Simulation summary

When the reaction H(g) + Cl* → HCl(g) (abstraction by a radical) at a surface Si atom on Cl-covered Si(001)-2×1, strained by +3.0% in its plane (surface cell area 2.51 nm²) is calculated with HSE06-D3(BJ)//r2SCAN+rVV10 with a ωB97M-V cluster correction (remark: r2SCAN+rVV10 missed its lab check on barriers), the energy barrier measured from the adsorbed state is 0.51 eV, the TS energy vs. separated reactants is 0.52 eV, the reverse activation barrier measured from the adsorbed final state is 1.06 eV and the effective energy barrier including the desorption step (largest climb from any state to any later state) is 0.52 eV.

We ran rev-vdW-DF2//r2SCAN+rVV10 on the reaction O-SiH2(NHtBu)* + H2O → O-SiH2(OH)* + tBuNH2 (co-reactant's ligand exchange; following O-H* + SiH2(NHtBu)2 → O-SiH2(NHtBu)* + tBuNH2; the grafted Si is bonded to one O of the surface) on silanol-terminated SiO2(101) in the α-cristobalite structure, α_OH = 4.9 OH/nm² (single silanols only) (surface cell area 1.63 nm²) (remark: r2SCAN+rVV10 missed its lab check on barriers; the saddle covers only part of the step) and found that its energy barrier measured from the adsorbed state is 0.54 eV, its TS energy vs. separated reactants is -0.18 eV, its reverse activation barrier measured from the adsorbed final state is 1.02 eV and its effective energy barrier including the desorption step (largest climb from any state to any later state) is 0.89 eV.

We ran ωB97M-V//r2SCAN+rVV10 on the reaction O-H* + InEt3 → O-InEt2* + C2H6 (first ligand exchange) on hydroxyl-terminated β-Ga2O3(010), 5.8 terminal OH and 5.8 bridging OH per nm² (surface cell area 1.37 nm²) (remark: r2SCAN+rVV10 missed its lab check on barriers) and found that its energy barrier measured from the adsorbed state is 0.67 eV, its TS energy vs. separated reactants is -0.67 eV, its reverse activation barrier measured from the adsorbed final state is 1.76 eV and its effective energy barrier including the desorption step (largest climb from any state to any later state) is 0.67 eV.

We ran rev-vdW-DF2//r2SCAN+rVV10 on the reaction SiMe3(NEt2) → SiMe3* + NEt2* (SiMe3(NEt2) = (diethylamino)trimethylsilane) on amorphous Al2O3 film surface with an areal OH density of 7.2/nm² (1.11 nm² surface unit cell) (remark: r2SCAN+rVV10 missed its lab check on barriers; one patch of a glass that a learned potential made; the slab has a lower form) and found that its reaction barrier from the adsorbed state is 1.59 eV and its apparent activation energy relative to the separated reactants is 0.59 eV.

When the reaction CCTBA → C12H9Co2O6* + H* (by C-H scission; CCTBA = dicobalt hexacarbonyl tert-butylacetylene) on pristine Ru(0001) (1.01 nm² surface unit cell) is calculated with rev-vdW-DF2//r2SCAN+rVV10 (remark: r2SCAN+rVV10 missed its lab check on barriers; the adsorbed molecule has a nearly broken bond), the reaction barrier from the adsorbed state is 0.22 eV.

When the reaction Mo(cht)(CO)3 → Mo(cht)(CO)2* + CO* (Mo(cht)(CO)3 = tricarbonyl(cycloheptatriene)molybdenum) on pristine W(110) (1.13 nm² surface unit cell) is calculated with RPBE//r2SCAN+rVV10 (remark: r2SCAN+rVV10 missed its lab check on barriers; the adsorbed molecule has a nearly broken bond), the reaction barrier from the adsorbed state is 0.48 eV.

We ran RPBE//r2SCAN+rVV10 on the etch step *Cu + *I → CuI(g) (the Cu is an adatom, and takes I from the terrace) on Cu(100) with 1.0×10¹⁴ I/cm² on its terrace (surface unit cell of 1.01 nm²) (remark: not checked against measurements; a higher saddle may lie on the way) and found that its forward activation energy is 0.12 eV, its reverse reaction barrier with the products still adsorbed is 0.05 eV and its overall activation barrier including product desorption (maximum energy increase from any state to a subsequent one) is 2.08 eV.

When the reaction GeH4(g) → GeH3* + H* (dissociative adsorption; GeH3 goes to the Ge atom and H to the Si atom) at the two atoms of one dimer (bare Si and bare Ge) on otherwise H-saturated Si(001)(2×1) (surface cell area 2.36 nm²) is calculated with rev-vdW-DF2//r2SCAN+rVV10 (remark: r2SCAN+rVV10 missed its lab check on barriers), the energy barrier measured from the adsorbed state is 0.42 eV, the TS energy vs. separated reactants is 0.06 eV and the E_a,rev is 2.05 eV.

When the reaction CHO2* → CHO* + O* at a full inhibitor layer of HCOOH (bound by HCOOH → CHO2* + ½ H2; 7.2 per nm²) on pristine Mo(110) (1.54 nm² surface unit cell) is calculated with RPBE//r2SCAN+rVV10 (remark: r2SCAN+rVV10 missed its lab check on layers' densities and losses), the kinetic barrier is 1.81 eV.

We ran RPBE//r2SCAN+rVV10 on the etch step (*Ge)2(*GeH)GeH + HF(g) + H2O(g) → (*Ge)(*GeH)GeHF + *GeH + H2O(g) (HF breaking the Ge-Ge back bond, with H2O as the proton's relay) on (2×1)-reconstructed Ge(100) surface with each dimer atom capped by a single H (1.28 nm² supercell) (remark: r2SCAN+rVV10 missed its lab check on barriers) and found that its activation energy E_a with respect to the adsorbed reactant state is 1.67 eV, its E_TS (relative to separated reactants) is 1.66 eV and its E(TS) − E(adsorbed products) is 1.02 eV.

We ran rev-vdW-DF2//r2SCAN+rVV10 on the etch step (*N)2SiF2 + HF(g) + iPrOH(g) → (*N)SiF3 + *NH + CH3(CH(CH3)(OH))(g) (HF breaking the Si-N back bond, with iPrOH as the proton's relay; once the site has reacted with 1 HF; the site also has a dative bond to *NH2) on β-Si3N4(0001) with surface group densities of 6.0 nm⁻² for NH2 and 6.0 nm⁻² for NH (1.50 nm² supercell) (remark: r2SCAN+rVV10 missed its lab check on barriers; a lower adsorbed state, with the proton already passed, may exist; a lower path may exist) and found that its activation energy E_a with respect to the adsorbed reactant state is 1.32 eV.

We ran HSE06-D3(BJ)//r2SCAN+rVV10 on the reaction Mg(C5H5)2(g) + H* → MgC5H5* + C5H6(g) (exchange with a surface group; the molecule's C atom bonds to the surface group's H atom, and the rest of the molecule stays on the surface) at a surface N adatom on H-covered GaN(0001) surface with (2×2) periodicity and N adatoms (surface cell area 1.05 nm²) (remark: not checked against measurements; the saddle covers only part of the step) and found that its energy barrier measured from the adsorbed state is 1.72 eV, its TS energy vs. separated reactants is 0.46 eV, its reverse barrier (from the adsorbed state) is 0.73 eV and its effective energy barrier including the desorption step (largest climb from any state to any later state) is 1.81 eV.